NiPd(BO3)2 [No. 148] was studied in r2SCAN+U, where its magnetization M equals 0.00 μ_B/atom.